YNiSn4 [Cmmm]
functional: r²SCAN
Drude plasma frequency: 4.10 eV
square root of the mean-square Fermi velocity: 6.36 ×10⁵ m/s
product of resistivity and mean free path: 21.5 ×10⁻¹⁶ Ω m²
plasma frequency along the direction where it is lowest: 2.30 eV
largest intraband plasma frequency: 5.00 eV
best-axis ρλ: 14.8 ×10⁻¹⁶ Ω m²

Rb2In2B2P4O16(OH)2 [P-1]
functional: r²SCAN
Rb-site Vzz: -2.66 ×10²¹ V/m²
η of the EFG at Rb: 0.99
abs(CQ) for Rb: 8.59 MHz
maximum rubidium nuclear quadrupole resonance (NQR) frequency: 4.95 MHz
In-site Vzz: 2.28 ×10²¹ V/m²
η of the EFG at In: 0.61

CdNi4Dy [F-43m]
functional: r²SCAN
remark: metallic, and in good metals electrons carry most of the heat
ratio of bulk modulus to shear modulus: 2.15
longitudinal wave velocity: 4.88 km/s
shear-wave speed cs: 2.61 km/s
Debye-averaged speed of sound: 2.92 km/s
Debye temperature TD: 360 K
lower limit of lattice thermal conductivity: 0.97 W/(m·K)

VNi2Ge [P4/mmm]
functional: r²SCAN
average spin moment ms per V site including the moments it induces: 2.44 Bohr magnetons